Computed values

crystal	system	method	remark	C_Q(¹⁷O) [MHz]
low-density a-InGaZnO₄ (ρ = 5.53 g/cm³)	O atom (bonded to 2 Ga and 1 Zn at 1.82 to 1.96 Å), pristine structure from quench run 5	LAK on r2SCAN geometries	such values missed their lab check; a learned potential made the glass	4.82